* TaNbC2 in R-3m: DFT-PBEsol crystallographic density Dx 11.25 g/cm3, average nearest-neighbour interatomic distance 2.219 Å